CuPd2CoGe2 (C2/m) / r2SCAN / bulk modulus B0 149 GPa
CrFeF7 (I4/m) / r2SCAN+U+rVV10 / bulk modulus B0 49 GPa
LaAsTe (Pnma), start: HSE06 / G₀W₀@HSE06 with spin-orbit coupling / classification margin from one-shot GW 0.52 eV / E_inv (G0W0, negative for inverted bands) 0.52 eV / lasting inversion energy from one-shot GW 0.52 eV
HfPtTeSe6 (P-3m1) / r2SCAN+rVV10 / volume per atom 24.4 Å^3/atom
Ni14O13F2 (R-3m) / r2SCAN+U+rVV10 / exfoliation energy normalised by in-plane area 24.7 meV/Å²
Ga3FeO6 (P-6m2) / r2SCAN+rVV10 / ΔEf -1.95 eV per atom
Cu2Ru5Hf (P1) / r2SCAN (remark: the magnetic order is undecided) / magnetic moment 0.01 μ_B/atom
Ca4MgPdSi2 (I4/mcm) / PBEsol / bulk modulus B0 51 GPa
TlFeTe2 (C2/m) / r2SCAN+rVV10 / volume per atom 30.7 Å^3/atom
Cr2GaNaO4 (P3m1) / r2SCAN+U (remark: the magnetic order is undecided) / magnetic moment 0.00 μ_B/atom
Ni3Co2B2 (C2/c) / r2SCAN / volume per atom 9.2 Å^3/atom
Ga2B3 (Cmmm) / r2SCAN / volume per atom 12.9 Å^3/atom